First-principles data

Sc<sub>5</sub>Te<sub>8</sub> (space group C2/m, #12) / r2SCAN+rVV10 / density: 5.28 g/cm³ / energy above competing phases: 29 meV/atom / cohesive energy: 4.52 eV/atom / states at Fermi level: 0.28 per eV per atom
Sr<sub>5</sub>ZrTi<sub>4</sub>O<sub>15</sub> (space group R-3m, #166) / HSE06 / density: 5.20 g/cm³ / energy above competing phases: 14 meV/atom
ScMo<sub>2</sub>O<sub>6</sub> (space group P2<sub>1</sub>/c, #14) / r²SCAN / density: 5.42 g/cm³ / energy above competing phases: 32 meV/atom / cohesive energy: 6.15 eV/atom / states at Fermi level: 0.32 per eV per atom
SmAuGe (space group P6<sub>3</sub>mc, #186) / r²SCAN / density: 10.63 g/cm³ / energy above competing phases: -105 meV/atom / states at Fermi level: 0.20 per eV per atom
AcIn<sub>5</sub> (space group P4/mmm, #123) / r²SCAN / density: 7.79 g/cm³ / energy above competing phases: 79 meV/atom / cohesive energy: 2.90 eV/atom / states at Fermi level: 0.35 per eV per atom
magnesium orthovanadate (Mg<sub>3</sub>V<sub>2</sub>O<sub>8</sub>) (space group Cmce, #64) / r2SCAN+U / density: 3.51 g/cm³ / energy above competing phases: -28 meV/atom; vs lab value: density 3.473 g/cm³ (orthorhombic, calculated from X-ray cell)
Pb<sub>2</sub>TeSe (space group R-3m, #166) / r²SCAN / density: 8.04 g/cm³ / energy above competing phases: 9 meV/atom / cohesive energy: 3.19 eV/atom
SiAs2Te4 (space group R-3m) / vdW-DF3-opt2 / density: 6.10 g/cm³ / energy above competing phases: 64 meV/atom / states at Fermi level: 0.05 per eV per atom
MnCoGa (space group P4/mmm, #123) / r²SCAN / density: 8.02 g/cm³ / energy above competing phases: 40 meV/atom / cohesive energy: 3.81 eV/atom / states at Fermi level: 0.42 per eV per atom
2H-niobium disulphide (space group P6<sub>3</sub>/mmc, #194) / rev-vdW-DF2 / density: 4.45 g/cm³ / energy above competing phases: 10 meV/atom / states at Fermi level: 0.96 per eV per atom; vs lab value: density 4.41 g/cm³ (hexagonal)
lanthanum tantalate (LaTaO<sub>4</sub>) (space group Cmc2<sub>1</sub>, #36) / r²SCAN / density: 7.76 g/cm³ / energy above competing phases: 6 meV/atom / cohesive energy: 7.37 eV/atom
Ba2SrCoV2F14 (space group C2/c) / r2SCAN+U / density: 4.66 g/cm³ / energy above competing phases: 2 meV/atom
NiGeO<sub>3</sub> (space group R-3, #148) / r2SCAN+U / density: 6.18 g/cm³ / energy above competing phases: 25 meV/atom
Zr<sub>5</sub>GeSb<sub>3</sub> (space group P6<sub>3</sub>/mcm, #193) / r²SCAN / density: 7.77 g/cm³ / energy above competing phases: -21 meV/atom / cohesive energy: 5.32 eV/atom / states at Fermi level: 0.49 per eV per atom
Hf<sub>2</sub>ZrC<sub>2</sub> (space group R-3m, #166) / r²SCAN / density: 10.31 g/cm³ / energy above competing phases: 42 meV/atom / cohesive energy: 7.60 eV/atom / states at Fermi level: 0.49 per eV per atom
Heusler Fe2TiSn (space group Fm-3m) / r²SCAN / density: 8.01 g/cm³ / energy above competing phases: 69 meV/atom / cohesive energy: 4.43 eV/atom / states at Fermi level: 0.55 per eV per atom
Ag<sub>2</sub>MgGeO<sub>4</sub> (space group I-4, #82) / r²SCAN / density: 5.70 g/cm³ / energy above competing phases: 42 meV/atom / cohesive energy: 4.32 eV/atom
NaCu<sub>3</sub>Te<sub>2</sub> (space group R-3m, #166) / r²SCAN / density: 6.29 g/cm³ / energy above competing phases: 59 meV/atom / cohesive energy: 3.17 eV/atom
LiMnTiO<sub>4</sub> (space group P4<sub>3</sub>22, #95) / r²SCAN / density: 3.93 g/cm³ / energy above competing phases: 24 meV/atom / cohesive energy: 5.65 eV/atom
Mg2ZrSn (space group P4/mmm) / r²SCAN / density: 5.07 g/cm³ / energy above competing phases: 13 meV/atom / cohesive energy: 3.40 eV/atom / states at Fermi level: 0.38 per eV per atom
LiScGe2O6 (space group P21/c) / r²SCAN / density: 4.14 g/cm³ / energy above competing phases: 1 meV/atom / cohesive energy: 5.48 eV/atom
monazite-type strontium selenate / r²SCAN / density: 4.38 g/cm³ / energy above competing phases: -141 meV/atom / cohesive energy: 4.47 eV/atom; vs lab value: density 4.25 g/cm³
Th<sub>2</sub>GeBr<sub>2</sub> (space group R-3m, #166) / rev-vdW-DF2 / density: 7.49 g/cm³ / energy above competing phases: -31 meV/atom / states at Fermi level: 0.45 per eV per atom
orthorhombic barium orthosilicate / r2SCAN+rVV10 / density: 5.52 g/cm³ / energy above competing phases: -83 meV/atom / cohesive energy: 6.26 eV/atom; vs lab value: density 5.4 g/cm³